Computed values

Compound; Symmetry; System; Method; Remark; Result
gaseous CuCp(C2Me2); -; name: (2-butyne)(cyclopentadienyl)copper; G0W0@ωB97X-D3(BJ)//ωB97X-D3(BJ); not checked against measurements; "ionization energy of occupied level 1, counted from the highest, degenerate levels grouped 7.1 eV; ionization energy of occupied level 2, counted from the highest, degenerate levels grouped 7.4 eV; ionization energy of occupied level 3, counted from the highest, degenerate levels grouped 9.1 eV; ionization energy of occupied level 4, counted from the highest, degenerate levels grouped 9.5 eV; ionization energy of occupied level 5, counted from the highest, degenerate levels grouped 9.6 eV; ionization energy of occupied level 6, counted from the highest, degenerate levels grouped 9.9 eV"
clean Ge(111)-2×2 with adatoms; -; neutral Bi atom on Ge's site, 1.66 nm² cell; r²SCAN+rVV10; this method missed its lab check; "segregation energy from the sixth atomic layer to an adatom site, negative if favourable -1.64 eV; E_seg, 6th atomic layer → surface-layer site below an adatom, negative if favorable -1.23 eV; segregation energy L6 → L1 (3-fold), negative = favourable -1.49 eV; 6th-to-2nd-layer segregation energy, negative when segregation is favoured -0.78 eV; ΔE_seg from layer 6 to layer 3, negative when the atom prefers layer 3 -0.42 eV"
Si dangling bond back-bonded to two C and one O near the SiO2/3C-SiC(001) interface; -; 0.8 Å into the 3C-SiC from interface 1, total charge +1, reaction: Si-H + H on an anion → bare Si + H2; hybrid DFT (HSE06); "one path at one site in one model; this method missed its lab check"; ΔE_rxn 0.24 eV
added Na atom in a-WSi2; -; initial guess: largest voids, structure relaxed, mean across sites; DFT (r2SCAN); "this method missed its lab check; a learned potential made the glass; some hops end in hardly any well; other atoms move most in some hops; single hops understate the barrier to diffusion"; "lowest barrier for a single hop 1.92 eV; transition-state solution energy for the easiest hop, relative to bulk sodium 2.75 eV"
A-type lanthanum(III) oxide; -; Ge-vacancy pair (Ge_{La}–Vac_{O}), charge 0, spin 1/2, on the O site with 4 La at a mean 2.39 Å, about Cs symmetry, nucleus: O with 4 La at 2.32 to 2.57 Å, part of the defect, 3.39 Å from the atom with the most spin; hybrid DFT (HSE06); this charge is never the stable one; "smallest-magnitude principal value of the ¹⁷O hyperfine tensor -3.99 MHz; principal component of A(¹⁷O) with the second-largest magnitude -4.12 MHz; oxygen-17 hyperfine interaction tensor eigenvalue farthest from zero -10.5 MHz; core spin-polarisation contribution to A_iso(¹⁷O) 1.59 MHz"
gaseous MgCp(iPr); -; name: (cyclopentadienyl)(isopropyl)magnesium; ωB97M-V//ωB97X-D3(BJ); not checked against measurements; "ionisation energy (vertical) 8.05 eV; adiabatic ionisation potential (AIP) 7.28 eV"
equiatomic iron-cobalt; Pm-3m; fully relaxed (110)[001] shear deformation; RPBE; -; "true stress in shear at 1.4% strain 1.75 GPa; true stress in shear at 3.5% strain 4.32 GPa; true stress in shear at 7% strain 8.27 GPa; true stress in shear at 10.5% strain 11.6 GPa; true stress in shear at 14% strain 14.1 GPa; true stress in shear at 17.5% strain 15.9 GPa"
CHOH(ad) on a Rh(211) slab preloaded with 1.7 acac ligands per nm²; -; 1.78 nm² cell, acac: acetylacetonate; rev-vdW-DF2; -; "minimum adsorbate–surface C–Rh distance 2.04 Å; d_C–H of the adsorbed species 1.11 Å; d_C–O of the adsorbed species 1.36 Å; d_O–H of the adsorbed species 1.00 Å"